Simulation summary

When SrCaAu2Bi2 [P3m1] (1 + 1 superlattice) is calculated with DFT-HSE06 (remark: doubtful: it includes the strain energy of another functional's geometry), the formation energy per atom is -0.77 eV per atom.
When Mg3ZnSeSTe2 [Pm] (2 + 2 superlattice) is calculated with DFT-HSE06, the calculated bandgap energy is 2.31 eV.